formula; space group; case; method; remark; result
Al2Au; Fm-3m, cubic; Mo diffusing by the vacancy mechanism, on Al's site, paired with a vacancy of Al; PBEsol on r²SCAN geometries; "the same calculation in r2SCAN missed its lab check; may not be converged with the cell's size; a moment differs between the k-meshes"; extrinsic diffusion activation energy (fixed vacancy concentration) 1.21 eV
gas-phase reaction GeCl2F2 + HF → GeClF3 + HCl; -; -; CCSD(T)//ωB97X-D3(BJ); -; reaction enthalpy ΔHr (298 K) 4.1 kJ mol⁻¹
ScF3(100) at its fivefold site; -; ligand transfer F* + SiHCl(CH3)2 → Cl* + SiHF(CH3)2, which hands Cl to a top Sc atom (originally bonded to 5 F), 1.62 nm² cell; rev-vdW-DF2//r²SCAN+rVV10; "r2SCAN+rVV10 missed its lab check on barriers; a lower path may exist; a more strongly bound state lies off this path"; overall activation barrier including product desorption (maximum energy increase from any state to a subsequent one) 0.72 eV
a free-standing (110) film of 8 cation layers cut from cubic (Fm-3m) ZrO2; -; with 3 H2O taken up on each face per 36 Å² cell; r²SCAN+rVV10; "not checked against measurements; the film left that phase as it relaxed, and what it became depends on the search; some molecules are loosely bound and turn easily; sensitive to the arrangement of H"; "mean bond distance of OH bridging 3 cations on the side with the lower vacuum level 2.28 Å; average Bader charge of OH bonded to 3 cations on the surface with the lower vacuum level -0.69 e; average bond length d of H2O with 1 cation neighbor on the lower-vacuum-level side 2.25 Å; average Bader charge of H2O bonded to 1 cation on the surface with the lower vacuum level -0.02 e"
alpha-cristobalite SiO2 (101) surface carrying 4.9 × 10¹⁴ single silanols/cm²; -; "band of the Si-O stretch of OH bonded to Si (mixed with the bend of OH bonded to Si; motion of the slab's own bonds; the higher in wavenumber of 2 such; 5 modes per cell) at the reacting site after the step O-MoOCl3* + H → O-MoOCl2* + HCl (earlier: MoOCl4 binds at O-H and loses Cl as HCl), 1.6 nm² cell"; r²SCAN+rVV10; "such values missed their lab check in r2SCAN+rVV10; the product may have lower forms"; "harmonic frequency ω of the band's lowest-frequency mode 952 cm-1; highest harmonic normal-mode frequency within the band 976 cm-1"
W substituting for Ir at the coincidence interface of IrAl(110) with O-terminated α-quartz SiO2(0001); -; substituting on the most compressed Ir site, one solute atom per 1.27 nm², matched at 10:6 surface cells, rotated by 0°, SiO2 strained by 1.4% and -0.6%; r2SCAN; "not checked against measurements; an idealized interface, with no sites tried inside the SiO2; the partner has distorted; the host has moments that may be an artifact"; E_seg relative to a substitutional site in bulk IrAl (negative if bound) 0.33 eV
AlRu; Pm-3m, cubic; random distribution of aluminum vacancies, 6.1 per 100 lattice sites, or 12% of the Al sites, begun with parallel moments; LDA on PBEsol geometries; relaxed without spin; N(EF) 0.87 states/(eV atom)
a 5-atom Mn cluster on Cu(100); -; lowest form found, unreacted with the surface; r²SCAN+rVV10; this method missed its lab check; "cluster binding energy per atom vs. separated adatoms on the surface (positive = bound) 0.28 eV; energy cost of splitting off one atom as an isolated adatom 0.39 eV; cluster binding energy per atom with respect to atoms in vacuum (> 0 if bound) 3.11 eV; E_3 + E_2 − EN (adsorbed clusters, N the total number of atoms) 0.53 eV"